DFT results

Task: estimate the MS2 result for Na₃PSe₄(100) surface (space group P-42₁c) (11.1 Å film) (remark: doubtful: it includes the strain energy of another functional's geometry).
Answer: surface energy σ 0.27 J m⁻²

Task: estimate the DFT (LDA) result for SrPtAs(11-20) surface (space group P6₃/mmc) (6.3 Å film) (remark: doubtful).
Answer: density of states N(E) averaged over approximately EF ± 0.4 eV 0.868 states/eV per atom

Task: estimate the PBE+D3(BJ) result for a nanosheet of 4H-SnS₂ (1 layer).
Answer: electron affinity χ 5.17 eV
In the lab, SnS2 (P-3m1) shows an electron affinity of 4.24 eV.

Task: estimate the DFT (r2SCAN) result for Ga2Al2Sb3As (space group Fmm2) (remark: doubtful: it includes the strain energy of another functional's geometry).
Answer: formation energy -0.31 eV per atom

Q: What does MACE-MPA-0 (machine-learned potential) give for ordered ZnSi₀.₅Ge₀.₅P₂ (space group I-4)?
A: The formation energy is -0.28 eV per atom.

Q: What does DFT (PBEsol) give for Al_Zn (next to 1 Se and 3 Te) in ordered ZnSe₀.₅Te₀.₅ (space group P3m1) (12.5% Al)?
A: The calculated largest Eg near the Fermi energy is 0.667 eV and the calculated gap between the highest occupied and lowest unoccupied levels is 0.000 eV.
Measurements on undoped ZnSe0.5Te0.5 (alloy, F-43m) find a band gap of 2.12 eV.

Q: What does DFT (PBEsol) give for Fe₂SiP(010) surface (space group Pmc2₁) (11.8 Å film) (remark: doubtful)?
A: The vacuum work function is 4.38 eV.

Q: What does DFT (PBE) give for Al₃P₂As(11-20) surface (space group P3m1) (5.9 Å film)?
A: The mean NN distance is 2.376 Å, the slab thickness between the outermost nuclei is 4.551 Å and the shortest interatomic distance is 2.336 Å.

Q: What does PW91 give for Ti₂TaRu₃ (space group Cmmm) (remark: doubtful)?
A: The density of states N(E) averaged over approximately EF ± 0.4 eV is 0.589 states/eV per atom.

Q: What does rev-vdW-DF2 give for Ge₂PBr (space group Pmn2₁)?
A: The calculated energy gap is 1.07 eV.

Q: What does PBE0 give for beta-SbO₂ (space group C2/c)?
A: The calculated largest Eg near the Fermi energy is 4.256 eV and the calculated gap between the highest occupied and lowest unoccupied levels is 4.256 eV.
In experiments on SbO2 (phase not stated), the optical gap is 2.95 eV (UV spectroscopy).

Task: estimate the DFT (PBE) result for a (010) surface slab of WGeSi (about 8 Å thick ({001} on the underlying tetragonal axes), with C for the outermost Ge).
Answer: vacuum work function 4.73 eV

Q: What does rev-vdW-DF2 give for Seᵢ⁰ in ZrTaSnSe₆ (space group P3m1) (36-atom cell, from the pure elements)?
A: The formation enthalpy is 1.99 eV.

Q: What does DFT (PBE) give for AuAlO₂(11-20) surface (space group R-3m) (5.8 Å film)?
A: The electron affinity χ is 3.86 eV.

Q: What does revTPSS give for Cd₃Al₂SnO₈ (space group Cm) (remark: doubtful: it includes the strain energy of another functional's geometry)?
A: The formation energy is -1.83 eV per atom.

Task: estimate the PET-OMat-S (machine-learned potential) result for B₃NP₂(100) surface (space group Imm2) (6.0 Å film).
Answer: surface energy σ 1.19 J m⁻²